Simulation summary

Formula; Symmetry; Case; Functional; Remark; Result
copper-containing [1-10] symmetric tilt boundary Σ11(332) in bcc molybdenum; -; replacing Mo, 1.07 solute atoms per nm²; r2SCAN + Landauer transport; "this method missed its lab check on pure metals' clean boundaries; may not be converged"; "additional specific resistance due to the solute -0.084 fΩ m²; area-specific resistance 0.830 fΩ m²; mean electron reflection probability 50.0 %; Landauer conductance per unit cross-sectional area 0.6021 ×10¹⁵ S/m²"
amorphous indium gallium zinc oxide with an atomic ratio of In:Ga:Zn = 1:3:6; -; "Zn atom (neighbours O at 1.91, 1.98, 2.00 and 2.09 Å; nearest metal Ga at 2.76 Å; 3.48 Å from the defect) at interstitial H (charge 0; as H on metal; nearest metals Zn at 1.8 Å, Zn at 1.8 Å, Ga at 2.4 Å, Ga at 2.7 Å and Zn at 3.0 Å)"; LAK on r2SCAN geometries; "a learned potential made the glass; the structure isn't a minimum in HSE06; the isotropic part lacks core polarization; this form is never the stable one in HSE06"; "contact hyperfine coupling to the Zn-67 nucleus -6.9 MHz; smallest-magnitude ⁶⁷Zn A-tensor principal component -6.0 MHz; ⁶⁷Zn hyperfine tensor eigenvalue of second-largest magnitude -7.0 MHz; largest-magnitude principal component of the zinc-67 hyperfine interaction -7.8 MHz"
a free-standing (001) film of 6 cation layers cut from polar orthorhombic (Pca21) Hf0.5Zr0.5O2; -; polar axis c, Hf and Zr in alternate planes, with 1 × (F⁻ added on the positive face and O replaced by F on the negative face) per 26 Å² cell; r2SCAN+rVV10; not checked against measurements; "average bond distance in metal layer 1 counting from the positively polarised surface 2.058 Å; average bond distance in metal layer 2 counting from the positively polarised surface 2.146 Å; average bond distance in metal layer 3 counting from the positively polarised surface 2.141 Å; average bond distance in metal layer 4 counting from the positively polarised surface 2.141 Å; average bond distance in metal layer 5 counting from the positively polarised surface 2.141 Å; average bond distance in metal layer 6 counting from the positively polarised surface 2.095 Å"
OH⁻ attack on a GeHF₂-SiH₃ cluster representing SiGe with Ge–Si bond rupture in aqueous medium; -; plus 3 explicit H2O, etchant conc. 1 M, proceeding associatively; PBE0-D3(BJ)/SMD//B3LYP-D4; "this method missed its lab check; no saddle was found, so a constrained structure stands in for it"; Gibbs energy of the Ge–Si cleavage transition state (TS2) at 25 °C measured from the reactants at infinite separation 83.7 kJ mol⁻¹
aqueous-phase oxidation of SiH(GeH₃)(OH)-GeH₃ (a model cluster for SiGe) with H₂O₂ at the Si-Ge bond; -; extra explicit H2O: 3, etchant: 1 mol/L, reaction type: multistep oxidation; ωB97M-V/SMD//B3LYP-D4; this method missed its lab check; ΔE_elec of the product complex vs. separated reactants -500.8 kJ mol⁻¹
non-crystalline Si₃N₄ functionalized with NH₂ at 4.3 groups/nm² and NH at 4.3 groups/nm²; -; "C atom (in C7H6O; bonded to H and 2 C; one of 5 alike) of reacted benzaldehyde (inserted into a surface Si-N bond), areal coverage of 0.86 per square nanometer"; HSE06 ΔSCF on r2SCAN+rVV10 geometries; "not checked against measurements; one small patch, and a learned potential made the glass; the surface is metastable, as it has a lower form; other products may be lower"; core-level C 1s binding-energy shift (relative to C bonded to H and 2 C in gaseous benzaldehyde, 1.38 and 1.39 Å from its heavy neighbours) -1.13 eV
gaseous CaF; -; name: calcium monofluoride; CCSD(T)//ωB97X-D3(BJ); not checked against measurements; "ionisation energy (vertical) 5.89 eV; IE_ad 5.82 eV; vertical electron affinity EA_v 1.04 eV; electron affinity E(optimized neutral) − E(optimized anion) 1.06 eV; VDE (anion) 1.09 eV"
2×1-reconstructed Si(100) with both atoms of each dimer terminated by one H apiece; -; reaction MoCl5 → MoCl4* + Cl* (opening one of the surface's Si-Si bonds), 1.18 nm² supercell; r2SCAN+rVV10; "this method missed its lab check on barriers; a lower path may exist"; "activation barrier from the adsorbed state 1.11 eV; apparent activation energy relative to the separated reactants 0.37 eV"
InP:O (F-43m, N_O = 7.3×10²⁰ cm⁻³, 3.7% of P sites); -; periodically repeated neutral impurity, at the pure host's r2SCAN+rVV10 lattice constants, SOC not included; HSE06 on r2SCAN geometries; "not checked against measurements; its carriers are neither clearly free nor bound"; "energy shift of the top of the valence band on doping, with the cores of the host atoms lined up -0.061 eV; valence-band-edge spectral weight after doping 93 %; O contribution to the valence band maximum 0.7 %"
glassy InGaZnO₄; -; "O atom (neighbours Zn at 1.86 Å (which has 2 O), Zn at 2.00 Å (4 O), Zn at 2.01 Å (4 O), Zn at 2.04 Å (4 O); 2.8 Å from the defect) at an O vacancy (charge +1; the missing O was bonded to 1 Ga and 2 Zn; nearest metals Zn at 1.8 Å, Ga at 1.8 Å, Zn at 2.3 Å, Zn at 2.6 Å and Zn at 3.2 Å)"; HSE06 on r2SCAN geometries; "a learned potential made the glass; it may ionize in a larger cell; this form is never the stable one in HSE06"; "l = 0 component of the spin population in the atom's PAW augmentation sphere 0.005 electrons; atomic p spin population (PAW sphere) 0.064 electrons"
quartz (SiO₂); P3₂21; vacancy-hydrogen pair (V_{Si}–Hᵢ), charge -3, atom: O with 1 Si at 1.54 Å, 1.7 Å from the defect; HSE06 ΔSCF on r2SCAN geometries; "such values missed their lab check; an unsure alignment"; binding-energy shift of the O 1s photoemission peak from its position in the defect-free material -5.94 eV
threefold-coordinated Si defect (bonded to three Si) to which Cl is added, near the interface of Al₂O₃ on (001)-oriented Si; -; 0.9 Å deep in Si, interface 1, top Al₂O₃/Si(001) interface; HSE; "one site in one model; one charge is only metastable; a lower structure may be missing; the passivant also bonds to other atoms; this method missed its lab check"; energy of the 0/-1 charge transition level above the valence-band maximum of silicon 1.48 eV
gas-phase reaction WH6 + H2O → WH5(OH) + H2; -; -; transition-state theory on ωB97M-V//PBE0-D3(BJ); "not checked against measurements; the reactants first form a complex; the barrier from the reactants' complex may be much higher"; "log10 of the rate per molecule in s⁻¹ at a co-reactant partial pressure of 100 Pa and 200 °C 5.6; log10 of the rate per molecule in s⁻¹ at a co-reactant partial pressure of 100 Pa and 300 °C 5.2; log10 of the rate per molecule in s⁻¹ at a co-reactant partial pressure of 100 Pa and 400 °C 5.0"
glassy In₂O₃; -; O atom (bonded to 3 In at 2.03 to 2.15 Å), non-defective cell, melt-quench realization 3; r2SCAN with semicore states; "such values missed their lab check; a learned potential made the glass"; ¹⁷O quadrupole coupling constant (C_Q) 3.62 MHz
diamond-cubic Ge; -; zirconium on a lattice site, charge state 0, optimized geometry with off-center Zr, 1E20 defects/cc, 300 K, BTE-RTA; PBEsol (partly with r2SCAN force constants) + T-matrix and Boltzmann transport; "the same calculation in r2SCAN missed its lab check; from a small supercell, whose images affect the defect strongly; the host's gap nearly or wholly closes in this functional"; "frequency below which phonons contribute 50% of κL 0.81 THz; phonon MFP Λ at κ_cum/κL = 50% 1000 nm"
baddeleyite (ZrO₂); -; fluorine-hydrogen pair (Fᵢ–Hᵢ), charge +1, spin 1/2, about C1 symmetry, nucleus: Zr with 7 O at 2.07 to 2.24 Å, 2.19 Å from the atom with the most spin; HSE; "the isotropic part is numerically unsure by about 3 MHz; the isotropic part lacks core polarization"; "⁹¹Zr principal hyperfine coupling constant of smallest magnitude 9.26 MHz; ⁹¹Zr principal hyperfine coupling constant of intermediate magnitude 10.3 MHz; zirconium-91 principal hyperfine coupling (largest in magnitude) 11.7 MHz"
Ca1 Pb1; P4/mmm; after r2SCAN structural relaxation; r²SCAN; the lattice has imaginary phonons at 295 K in one or more functionals; "Sharvin conductance per unit area through the (001) plane 0.212 ×10¹⁵ S/m²; Sharvin conductance per unit area through the (100) plane 0.542 ×10¹⁵ S/m²; Sharvin conductance per unit area through the (110) plane 0.633 ×10¹⁵ S/m²; Sharvin conductance per unit area through the (101) plane 0.478 ×10¹⁵ S/m²; Sharvin conductance per unit area through the (111) plane 0.589 ×10¹⁵ S/m²"
rutile (TiO₂); -; aluminum at the titanium position, spin-1/2 center with charge 0 and roughly C1 symmetry; DD-PBE0 on HSE06 geometries; -; "summed spin population Σρ(Al) -0.01 electrons; summed spin population Σρ(O) 1.06 electrons; summed spin population Σρ(Ti) -0.06 electrons"
Cl-terminated Si₀.₅Ge₀.₅(100)-(2×1) (one Cl per dimer atom) after adsorption of 0.8 O atoms/nm²; -; reaction H2O(g) → O(surface) + H2(g), 1.23 nm² surface cell; r2SCAN+rVV10; "this method missed its lab check on metals; a rebuilt layer, which a real surface needn't reach; one random arrangement of the alloy"; coverage-averaged reaction energy, 0 → this coverage -1.23 eV
gas-phase dissociative ionization e⁻ + InEt2Cl → InEt2 + Cl⁺ + 2 e⁻; -; -; PBE0-D3(BJ)//ωB97X-D3(BJ); not checked against measurements; thermochemical threshold at 0 K 17.27 eV
amorphous indium gallium zinc oxide with an atomic ratio of In:Ga:Zn = 3:1:2; -; Zn atom (bonded to 4 O at 1.89 to 2.11 Å), non-defective cell, melt-quench realization 4; LAK on r2SCAN geometries; "such values missed their lab check; a learned potential made the glass"; ⁶⁷Zn quadrupole coupling C_Q (eQV_zz/h) 29.8 MHz
initially clean Al(110) after adsorption of 4.4 I atoms per nm²; -; removal of one surface atom as AlI3(g), 0.90 nm² surface cell; RPBE//r2SCAN+rVV10; "not checked against measurements; an upper bound"; lowest removal energy found among the sites, with any ligands supplied by the surface 1.11 eV
fluorite-type CoSi2; Fm-3m; Ga migration by the vacancy mechanism, path: the lowest for long-range travel, on Co's site, paired with a vacancy of Co; GGA-PBEsol; not checked against measurements; "activation energy for migration under hydrostatic strain, volume change -1.5% 3.295 eV; activation energy for migration under hydrostatic strain, volume change +1.5% 3.043 eV; minimum hopping barrier among orientations at ε_biaxial = -2% in the (001) plane 3.215 eV; minimum hopping barrier among orientations at ε_biaxial = +2% in the (001) plane 3.005 eV; activation energy for migration in the most favorable orientation, uniaxially stressed along [100] to -1% strain 3.169 eV; activation energy for migration in the most favorable orientation, uniaxially stressed along [100] to +1% strain 3.127 eV"
intermediate of the gas-phase abstraction NiCl2 + CH3 → NiCl + CH3Cl; -; doublet, with both the old and the new bonds; ωB97X-D3(BJ); spin-contaminated; "r_Ni–Cl (bond cleaved in the reaction) 2.21 Å; Mayer bond order (MBO) of the Ni–Cl bond cleaved during the reaction 0.49; d(C–Cl) for the bond formed by the reaction 1.79 Å; bond order (Mayer) of the C–Cl bond formed on going from reactants to products 0.90"
Br3 Ga1 La3; Pm-3m; after r2SCAN structural relaxation; GGA-PBEsol; without dispersion, so weakly bound layers or chains may lie too far apart; mean Fermi velocity vF 5.07 ×10⁵ m/s
reaction Rh(EtCp)(cod)(g) + 81/2 H2O2(g) → Rh(s) + 15 CO2(g) + 51 H2O(g); -; cod: 1,5-cyclooctadiene; CCSD(T) with measured sublimation enthalpies; -; ΔrH(298 K) -133.90 eV
chlorinated monoclinic HfO2(-111), with 9.2 Cl per nm²; -; reaction Hf(N2H4)2* + 4 Cl* → Hf vacancy + HfCl4(N2H4)2(g) at a top Hf atom (originally bonded to 4 O and 3 Cl), 1.31 nm² cell; rev-vdW-DF2//r2SCAN+rVV10; "not checked against measurements; includes the strain of a crowded layer; may include a rearrangement of the surface"; desorption energy of the volatile etch product 1.91 eV
gas-phase reaction CF3CHCHC(CF3)O → CF3CHCHCO + CF3; -; -; a collision-limit estimate on CCSD(T)//PBE0-D3(BJ) with Lindemann falloff; not checked against measurements; common logarithm of an upper bound to k in s⁻¹ at 300 °C, N₂ bath gas at 100 Pa -10.6
initially clean Cu(110) after adsorption of 5.6 S atoms per nm²; -; reaction 1/2 S2(g) → S(surface), 0.72 nm² surface cell; RPBE//r2SCAN+rVV10; r2SCAN+rVV10 missed its lab check; "coverage-averaged reaction energy, 0 → this coverage -1.92 eV; interval-averaged reaction energy (coverage from 2.8/nm² to the current coverage) -1.87 eV"
the gas-phase dissociative ionization e⁻ + RhCp(CO)(PF3) → Rh(CO)(PF3) + Cp⁺ + 2 e⁻; -; -; PBE0-D3(BJ)//ωB97X-D3(BJ); not checked against measurements; thermochemical threshold at 0 K 11.99 eV
amorphous Ta₂O₅ with 4.7 OH/nm²; -; "bis(ethylcyclopentadienyl)ruthenium adsorbed on a full inhibitor layer of butylphosphonic acid (bound by BuPO3H2 + OH* → PC4H10O3* + H2O; 4.7 per nm²), supercell area 1.27 nm², p_gas = 10 Pa"; transition-state theory on HSE06-D3(BJ)//r2SCAN+rVV10; "not checked against measurements; one patch of a glass that a learned potential made; the slab has a lower form; with estimated vibrations"; log10 θeq of the intact molecule at 250 °C, neglecting reactions -8.6
gas-phase dissociative electron attachment e⁻ + VCl3(NMe2) → VCl3 + NMe2⁻; -; -; PBE0-D3(BJ)//ωB97X-D3(BJ); not checked against measurements; thermochemical threshold at 0 K 2.27 eV